DFT results

Compound	Symmetry	System	Method	Surface energy per unit area [J m-2]
Sn2Pd4YMg	R-3m, #166	(11-20) face, 9.2 Å thick	GGA-PBEsol	1.08
Ca3Sr2Ba4	C2/m, #12	(010) face, 7.0 Å thick	r²SCAN	0.38